crystal; space group; system; method; remark; formation energy [eV]
Rb₂TeBr₄I₂; I4/m, No. 87; Te_I⁰ center, 36-atom cell, from the pure elements; GAM; doubtful: it includes the strain energy of another functional's geometry; 1.8
SrCu₂Al₃; Cmcm, No. 63; Bᵢ⁰ center, 24-atom cell, from the pure elements; r²SCAN; -; 1.5
TaRhCu₂; I4̄m2, No. 119; Rh_Ta⁰ center, 36-atom cell, from the pure elements; r2SCAN+SOC; doubtful: it includes the strain energy of another functional's geometry; 0.5
Nb₃SnS₆; P6₃22, No. 182; Nbᵢ⁰ center, 40-atom cell, from the pure elements; r²SCAN; -; 1.0
AgHg2InS4; I-42m; neutral Hg vacancy, 32-atom cell, from the pure elements; HSE06; doubtful: it includes the strain energy of another functional's geometry; 3.5
NbMo₁₅; Pm3̄m, No. 221; V_Mo⁰ center (site 3 of 4), 32-atom cell, Mo-rich; GGA-PBEsol; -; 3.4
YIrBi; P31m, No. 157; Yᵢ⁰ center, 27-atom cell, from the pure elements; GGA-PBEsol; -; 2.1
Sc₄As₃S; Cmmm, No. 65; V_S⁰ center, 32-atom cell, from the pure elements; PET-OMat-S (machine-learned potential); -; 4.2
ordered Zr₀.₇₅Ti₀.₂₅O₂; I4̄2m, No. 121; V_Zr⁰ center (8-fold site), 24-atom cell, from the pure elements; HSE06; doubtful: it includes the strain energy of another functional's geometry; 17.9
ordered PtS₀.₇₅Se₁.₂₅; -; V_S⁰ center (site 2 of 3) in a sheet, 36-atom cell, from the pure elements; rev-vdW-DF2; -; 2.4
ordered Ge₀.₃₇₅Si₀.₆₂₅; P4̄m2, No. 115; V_Si⁰ center (next to 2 Ge and 2 Si), 32-atom cell, Ge-rich; r²SCAN; -; 3.3
Sr₄Fe₃IrSi₄; P4̄m2, No. 115; V_Fe⁰ center (site 3 of 3), 24-atom cell, from the pure elements; PET-OMat-S (machine-learned potential); -; 1.1
AgSnBi; F4̄3m, No. 216; Sn_Ag⁰ center, 24-atom cell, from the pure elements; GGA-PBEsol; -; 0.3
Ta₂W₂Ru; I4/mmm, No. 139; V_W⁰ center, 25-atom cell, from the pure elements; LDA; doubtful: it includes the strain energy of another functional's geometry; 3.6
Sr₂CaI₆; -; V_Ca⁰ center in a sheet, 45-atom cell, from the pure elements; LDA; doubtful: it includes the strain energy of another functional's geometry; 7.1
ZrZn₃; P6₃/mmc, No. 194; V_Zr⁰ center, 24-atom cell, Zn-rich; r²SCAN; -; 1.0
TeAsI; C2/m, No. 12; V_As⁰ center, 36-atom cell, from the pure elements; rVV10; -; 1.4
SrB₂MnO₆; R3̄, No. 148; V_Sr⁰ center, 40-atom cell, from the pure elements; GGA-PBEsol; -; 9.7
Pd3Zn2O8; C2/m; neutral Zn-on-Pd antisite (site 1 of 2), 26-atom cell, from the pure elements; MACE-MPA-0+D3(BJ) (machine-learned potential); -; -1.1
HgZn₂SSe₂; I4̄m2, No. 119; Se_S⁰ center, 30-atom cell, from the pure elements; GGA-PBEsol; -; 0.2
wurtzite InN; P63mc; neutral In vacancy, 36-atom cell, In-rich; r2SCAN+rVV10; doubtful: it includes the strain energy of another functional's geometry; 6.6
Ti₄Fe₃Pd; P4/mmm, No. 123; V_Pd⁰ center, 32-atom cell, from the pure elements; r2SCAN+rVV10; doubtful: it includes the strain energy of another functional's geometry; 2.3
SrCa₂Au; P4/mmm, No. 123; V_Sr⁰ center, 32-atom cell, from the pure elements; OFR2; doubtful: it includes the strain energy of another functional's geometry; 0.5
Y₃Ru₂Al₉; Immm, No. 71; V_Al⁰ center (9-fold site), 42-atom cell, from the pure elements; GGA-PBEsol; -; 2.1
RhPdZnGa; P4mm, No. 99; Rh_Pd⁰ center, 32-atom cell, from the pure elements; r²SCAN; -; -0.2
Ga₅NAs₄; Imm2, No. 44; As_Ga⁰ center (next to 4 As), 30-atom cell, from the pure elements; HSE06; doubtful: it includes the strain energy of another functional's geometry; 2.5
Pb₂CdTe₃; Immm, No. 71; V_Cd⁰ center, 30-atom cell, from the pure elements; r2SCAN+rVV10; doubtful: it includes the strain energy of another functional's geometry; 1.8
Sr₈AuAs₅; I4̄, No. 82; Cᵢ⁰ center, 28-atom cell, from the pure elements; GGA-PBEsol; -; 3.1
BiSb5Se3Te6; P3m1; neutral Se-on-Te antisite (site 5 of 6), 45-atom cell, from the pure elements; r2SCAN+D3(BJ); -; -0.1
Mg3ZnO4; C2/m; neutral Mg vacancy (site 3 of 3), 32-atom cell, from the pure elements; LDA; doubtful: it includes the strain energy of another functional's geometry; 8.5
Zn₆SSe₅; Pmm2, No. 25; Oᵢ⁰ center, 24-atom cell, from the pure elements; LDA; doubtful: it includes the strain energy of another functional's geometry; -0.5
Pb₇HgTe₈; Pmmm, No. 47; V_Pb⁰ center (site 4 of 4), 32-atom cell, from the pure elements; WC; doubtful: it includes the strain energy of another functional's geometry; 2.2